First-principles data

We ran HSE06 on Zn8TeSe7 [F-43m] and found that its magnetic moment per atom is 0.00 μ_B/atom.
We ran r2SCAN on Cr2Rh4Ga2Al5 [R-3m] and found that its magnetic moment per atom is 0.00 μ_B/atom.
We ran r2SCAN+rVV10 on Cu3Au2 [I4/mmm] and found that its magnetic moment per atom is 0.00 μ_B/atom.
We ran r2SCAN on Ru3IrHgSb9Te3 [R3] and found that its magnetic moment per atom is 0.00 μ_B/atom.
When W3Ge [Pm-3n] is calculated with r2SCAN, the magnetic moment per atom is 0.00 μ_B/atom.
We ran r2SCAN on LaIrAs [I41md] and found that its magnetic moment per atom is 0.00 μ_B/atom.
When SrGeAs2 [I-42d] is calculated with HSE06+D3, the magnetic moment per atom is 0.00 μ_B/atom.
When TlCuO [P41] is calculated with r2SCAN+U, the magnetic moment per atom is 0.00 μ_B/atom.
We ran r2SCAN on LiSrO [P4/nmm] and found that its magnetic moment per atom is 0.00 μ_B/atom.
When KGa5SnP6 [P3m1] is calculated with HSE06, the magnetic moment per atom is 0.00 μ_B/atom.
When Li5MgZnAs3 [P3m1] is calculated with r2SCAN, the magnetic moment per atom is 0.00 μ_B/atom.
When BaPbF6 [R-3] is calculated with r2SCAN, the magnetic moment per atom is 0.00 μ_B/atom.
When TiSe [P-6m2] is calculated with r2SCAN+D4, the magnetic moment per atom is 0.00 μ_B/atom.
When KTe2 [C2/c] is calculated with r2SCAN+rVV10, the magnetic moment per atom is 0.00 μ_B/atom.
When Hf2Ta2C2AsP [P-6m2] is calculated with PBEsol, the magnetic moment per atom is 0.00 μ_B/atom.
When Er2Hg3Ga [P3m1] is calculated with r2SCAN (remark: 4f moments left out), the magnetic moment per atom is 0.00 μ_B/atom.
We ran HSE06 on La2Po5O13 [I-4m2] and found that its magnetic moment per atom is 0.00 μ_B/atom.
We ran r2SCAN on Si4N5 [C2/m] and found that its magnetic moment per atom is 0.00 μ_B/atom.
When TiV2B2N [Pmmn] is calculated with r2SCAN, the magnetic moment per atom is 0.00 μ_B/atom.
When La2HfO5 [Pnma] is calculated with r2SCAN, the magnetic moment per atom is 0.00 μ_B/atom.
We ran r2SCANh on MgW2O7 [P21/m] and found that its magnetic moment per atom is 0.00 μ_B/atom.
When SrCa(O2)2 [C2/m] is calculated with r2SCAN, the magnetic moment per atom is 0.00 μ_B/atom.
We ran HSE06 on InSiAsO6 [P-31c] and found that its magnetic moment per atom is 0.00 μ_B/atom.
When (SOF3)(BF4) [R3m] is calculated with r2SCAN+rVV10, the magnetic moment per atom is 0.00 μ_B/atom.